Calculated properties

We ran RPBE ΔSCF on r2SCAN+rVV10 geometries on an N atom (in H3NSi3; bonded to 3 Si, and to Ir of the surface) of reacted trisilylamine (split into H3NSi3 (on Ir) and 6 × H (on Ir)) on bare Ir(111) (coverage 0.98 per nm²) (remark: not checked against measurements; other products may be lower) and found that its ΔEB(N 1s) relative to N bound to 3 Si in SiH3(NSi2H6)(g), with the adsorbate-free work function φ added to the Fermi-referenced EB is -0.95 eV.
When a Ga atom (neighbours O at 1.85, 1.86 and 1.90 Å; nearest metal Zn at 2.85 Å; 3.9 Å from the defect) with the most spin in its sphere at an O vacancy holding one H (charge 0; as H on metal; the missing O was bonded to 4 Zn; nearest metals Zn at 1.7 Å, Zn at 2.0 Å, Zn at 2.3 Å, Zn at 2.7 Å and Zn at 3.2 Å) in amorphous Ga-Zn-O with Ga:Zn = 1:2 is calculated with HSE06 on r2SCAN geometries (remark: not checked against measurements; a learned potential made the glass; it may ionize in a larger cell; this method's Ga and In couplings were 30 to 70% too small in two measured radicals; the isotropic part lacks core polarization; this form is never the stable one in HSE06), the isotropic ⁶⁹Ga hyperfine interaction A_iso is 2874 MHz, the gallium-69 principal hyperfine value of least magnitude is 2795 MHz, the principal ⁶⁹Ga HFCC (middle in magnitude) is 2796 MHz and the principal ⁶⁹Ga hyperfine coupling constant of largest magnitude is 3030 MHz.
We ran vdW-DF2 on EtOH adsorbed on bare cubic TaN(100), distorted (molecular adsorption, coverage 0.65 nm⁻²) (remark: the same calculation in r2SCAN+rVV10 missed its lab check; the thin slab distorts; the surface is metastable, as it has a lower form) and found that its adsorption energy (negative if bound) is -1.04 eV.
When the reaction BuSH → SBu* + H* (by S-H scission, opening one of the surface's Si-O bonds; BuSH = butanethiol) on amorphous SiO2 with 4.1 Si-CH3 per nm² (1.45 nm² cell, gas at 10 Pa) is calculated with transition-state theory on HSE06-D3(BJ)//r2SCAN+rVV10 (remark: r2SCAN+rVV10 missed its lab check on sticking probabilities; may include the release of crowding strain; one patch of a glass that a learned potential made; the product can fall back, so it assumes a further step that takes 1 s; the slab may have a lower form), the log10 of the net rate per site in s⁻¹ at 150 °C, for this reaction in the absence of competing ones is -11.4, the log10 of the net rate per site in s⁻¹ at 250 °C, for this reaction in the absence of competing ones is -11.9, the log10 of the net rate per site in s⁻¹ at 350 °C, for this reaction in the absence of competing ones is -12.3 and the log10 of the net rate per site in s⁻¹ at 450 °C, for this reaction in the absence of competing ones is -12.5.
We ran DFT-r2SCAN on an O atom (bonded to 4 In; 2.96 Å from the defect) at interstitial H (charge -1; as H on metal; nearest metals In at 1.8 Å, In at 1.9 Å, In at 3.2 Å, In at 3.3 Å and In at 3.4 Å) in amorphous In2O3 (remark: such values missed their lab check; a learned potential made the glass; usually not the lowest form at this charge; includes a lasting rearrangement of the glass) and found that its ¹⁷O quadrupole coupling C_Q (eQV_zz/h) is 2.59 MHz and its electric field gradient asymmetry parameter is 0.85.
When a Zn atom (bonded to 4 O at 1.92 to 2.07 Å) in amorphous-phase InGaZnO4 (defect-free, melt-quenched sample 5) is calculated with r2SCAN with semicore states (remark: such values missed their lab check; a learned potential made the glass), the ⁶⁷Zn quadrupole coupling constant (C_Q) is -16.6 MHz.
We ran r2SCAN on r2SCAN+rVV10 geometries on a Hf atom (in BCl2H5HfN3; bonded to 3 N, and to 4 N of the surface) of the adsorbed product of the step Hf-N-H* + BCl3 → Hf-N-BCl2* + HCl (earlier: HfCl4 binds at N-H and loses Cl as HCl, then NH3 replaces the grafted group's Cl with NH2, releasing HCl (three times)) on NH2- and NH-covered beta-phase Si3N4(0001) (6.0 and 6.0 per nm², respectively) (adsorbed at an areal density of 0.67/nm²) (remark: the product may have lower forms) and found that its Bader charge on Hf in the ground state is 2.47 e, its Q_Bader of Hf (final state, incl. core-hole charge) is 2.50 e and its change in adsorbate Bader electron population from the ground state to the core-hole state (overestimates electron transfer) is 0.46.
We ran harmonic transition-state theory on RPBE//rev-vdW-DF2 on chlorine transfer from SiH2Cl2* to the Sc/Si-terminated ScSi(010) surface (c < a < b axis convention) to give SiH2Cl* and Cl* (remark: the program warned about an electronic state; it probably has a faster way to split; no saddle was found on the path) and found that its base-10 logarithm of the per-site reverse rate constant in s⁻¹ at 300 °C and unit coverages is 5.3.
We ran PBE0-D3(BJ)//ωB97X-D3(BJ) on Mo(C2H4)(CO)3⁻ formation from gaseous Mo(C2H4)(CO)4 by electron-induced dipolar dissociation with loss of CO⁺ (remark: not checked against measurements) and found that its thermodynamic energy threshold E_thr at 0 K is 14.07 eV.
When LiTaO3 (space group R3c), 180° domain boundary on (10-10) (X-wall, c-plane equibiaxial strain of +1%) is calculated with DFT-PBEsol (remark: not checked against measurements), the γDW is 71 mJ/m², the domain-wall sideways-motion barrier per unit area (entire wall advancing one step) is 9.6 mJ/m² and the polarisation difference between the two domains separated by the wall is 113.1 μC/cm2.
When the elementary step cyclo[C(CH2CH3)CH(O)CHCHCHCH]* + O* -> cyclo[C(CH2CH2)CH(O)CHCHCHCH]* + OH* on the Ru(10-11) surface is calculated with optB88-vdW//rev-vdW-DF2 (remark: the same calculation in rev-vdW-DF2 missed its lab check), the activation energy relative to the separately adsorbed reactants is 1.48 eV.
When a freestanding 1.89 nm thick membrane with (111) surface orientation, made of Al3Sc (Pm-3m) (slab of 8 atomic layers, ordered O adlayer (3.5 atoms/nm²) on the top surface, 300 K, transport along [1-21]) is calculated with DFT-r2SCAN (remark: not checked against measurements), the width-normalized ballistic conductance is 8.22 G₀/nm, the ballistic conductance normalised to cross-sectional area is 0.337 ×10¹⁵ S/m², the (G_bal/A)/(G_bal/A)_bulk is 0.600, the conductivity normalised by its bulk value at the same constant τ is 0.327 and the ballistic conductance relative to the clean film along the same crystal direction is 0.891.